First-principles data

an isolated Ar⁰–Xe⁰ atom pair (lowest electronic state found, positive if the Xe end is positive) was studied in scalar-relativistic r2SCAN, where its dipole moment (1.2 Å apart) equals 0.24 D, its dipole moment (1.3 Å apart) equals -0.02 D, its dipole moment (1.4 Å apart) equals 0.27 D, its dipole moment (1.5 Å apart) equals -0.29 D, its dipole moment (1.6 Å apart) equals -1.10 D and its dipole moment (1.8 Å apart) equals -2.39 D.
The point defect Cu$_{Ge}$ in germanium-I (net spin 1 μB at charge -2 and 0 μB at charge -3) was studied in DD-r2SCAN (remark: such values missed their lab check), where its relaxation energy (charge -2, from the geometry of charge -3) equals 0.06 eV, its Huang Rhys factor (charge -2, from the geometry of charge -3) equals 4.8, its effective phonon energy (charge -2, along the -2/-3 configuration coordinate) equals 11 meV, its relaxation energy (charge -3, from the geometry of charge -2) equals 0.07 eV, its Huang Rhys factor (charge -3, from the geometry of charge -2) equals 5.7 and its effective phonon energy (charge -3, along the -2/-3 configuration coordinate) equals 12 meV.
The point defect As$_{i}$ in ordered Hf$_{0.5}$Zr$_{0.5}$O$_2$ (space group P2$_1$, #4) (an ordered alloy) was studied in r2SCAN with HSE06 band edges (remark: a lower state may be missing; such peaks were too low in GaN), where its emission peak if radiative (electron capture at charge +2) equals 1.98 eV.
Within DFT (r2SCAN), an O atom (bonded to 3 In and 1 Zn; 3.17 Å from the defect) at an O vacancy holding one H (charge +1; as H on metal; the missing O was bonded to 1 In and 2 Ga; nearest metals Ga at 1.9 Å, Ga at 1.9 Å, In at 2.7 Å, Zn at 3.4 Å and In at 3.5 Å) in amorphous phase of In-Ga-Zn-O with 1:3:2 cation stoichiometry (remark: not checked against measurements; a learned potential made the glass; without the cell's charged background, about 0.2 eV higher per unit of positive charge; with the core hole its sign may differ) is found to have an initial-state O 1s binding-energy shift (relative to its element's mean in the defect-free film) of 0.03 eV and an initial-state O 1s binding-energy shift (relative to the same atom without the defect) of 0.14 eV.
An O atom (bonded to 2 In and 1 Zn; 2.88 Å from the defect) at an O vacancy (charge 0; the missing O was bonded to 2 In and 1 Ga; nearest metals In at 1.7 Å, In at 1.8 Å, Ga at 2.4 Å, Ga at 3.5 Å and In at 3.7 Å) in amorphous InGaZnO4 (cooled at 270 K/ps) was studied in LAK on r2SCAN geometries (remark: such values missed their lab check; a learned potential made the glass; includes a lasting rearrangement of the glass), where its quadrupole coupling C_Q of ¹⁷O equals -5.32 MHz.
Within ωB97M-V//PBE0-D3(BJ), gaseous Sn(triaz)2 (triaz: 1,3-diisopropyltriazenido) is found to have a ground-state spin multiplicity of 1.
The reaction MoO2Cl* + H2 → MoHO2* + HCl on TiN(111), with a full layer of O in the places of the next N, and H on one O in three, carrying the product of O-H* + MoO2Cl2 → O-MoO2Cl* + HCl (0.93 nm² cell) was studied in r2SCAN+rVV10 (remark: not checked against measurements; a structure isn't fully relaxed), where its transition-state energy (relative to the separated reactants) equals 1.60 eV, its reaction energy (from the separated reactants to the adsorbed products) equals 1.13 eV and its desorption energy of the gaseous product equals 0.27 eV.
Within rev-vdW-DF2, an ordered monolayer of the thiol C11H24S (R-SH → RS* + ½ H2, R = undecyl) on bare W(110) (4.04 molecules per nm², 2 per cell) (remark: not checked against measurements) is found to have a reaction energy per molecule (from the uncoated surface and the gas, negative if favourable) of -3.21 eV, a reaction energy per area (from the uncoated surface and the gas, negative if favourable) of -13.0 eV/nm² and a work function of the uncoated surface of 5.07 eV.
Within hybrid DFT (HSE06), the point defect La$_{Hf}$ in monoclinic hafnium dioxide (space group P2$_1$/c, #14) (charge +1, spin 1, about C1 symmetry, nucleus: Hf with 7 O at 2.04 to 2.18 Å, 2.04 Å from the atom with the most spin) (remark: a lower, rearranged state exists; the isotropic part lacks core polarization) is found to have an isotropic ¹⁷⁷Hf hyperfine coupling a of -12.9 MHz and an axial ¹⁷⁷Hf hyperfine coupling b (A∥ = a + 2b) of 0.38 MHz.
Within hybrid DFT (HSE06), the point defect Ru$_{Mo}$ in 2H-molybdenum ditelluride (remark: a lower state may be missing) is found to have a lowest stable charge of -1 e.
A Ga atom (bonded to 4 O; 3.58 Å from the defect) at an O vacancy (charge 0; the missing O was bonded to 1 In and 3 Zn; nearest metals In at 1.6 Å, Zn at 1.8 Å, Zn at 2.3 Å, Zn at 2.4 Å and Ga at 3.6 Å) in amorphous phase of In-Ga-Zn-O with 1:1:2 cation stoichiometry was studied in DFT (r2SCAN) (remark: such values missed their lab check; a learned potential made the glass), where its quadrupole coupling C_Q of ⁷¹Ga equals -17.8 MHz and its field-gradient asymmetry η equals 0.77.
orthorhombic Pca2_1 HfO$_2$ with La and Ce on 12.5% and 6.25% of the cation sites and compensating V_O on 3.12% of the O sites (stress-free, one quasi-random Hf26La4Ce2O62 cell, uniform polarization reversal with the polar and spacer layers swapping roles) was studied in DFT (r2SCAN) (remark: the same calculation in r2SCAN+rVV10 missed its lab check; the polar phase is strongly distorted; real films switch at far lower fields), where its intrinsic coercive field from the path's steepest slope (forward) equals 8.3 MV/cm and its intrinsic coercive field from the path's steepest slope (backward) equals 6.2 MV/cm.